Computed values

In4Au3Ca2Si2 (Cmmm)
functional: DFT (r2SCAN)
average volume per atom: 22.8 Å³/atom

MnHBr4 (P-1)
functional: r²SCAN+U+rVV10
average volume per atom: 25.2 Å³/atom

KEuF4 (Pnma)
functional: DFT (r2SCAN)
average volume per atom: 14.5 Å³/atom

TlV2TeO8 (C2/m)
functional: DFT (r2SCAN)
average volume per atom: 16.6 Å³/atom